Compound, System, Theory, Remark, Quadrupole coupling C_Q of ⁶⁷Zn [MHz]
InGaZnO4 with an amorphous structure, "Zn atom (bonded to 4 O at 1.92 to 2.00 Å), quenched sample no. 8, free of defects", LAK on r2SCAN geometries, such values missed their lab check; a learned potential made the glass, -15.5